Simulation summary

crystal; space group; case; functional; remark; (+1/0) charge transition level above the VBM [eV]; pressure coefficient of ε(+1/0) − EV [meV/GPa]; pressure coefficient of the energy separation from the (+1/0) level up to the CBM [meV/GPa]
InGaZnO4; P2/m, #10; Zn-on-Ga antisite, with its cations ordered, in its lowest form at each charge; HSEsol; not checked against measurements; 0.06; 6; 17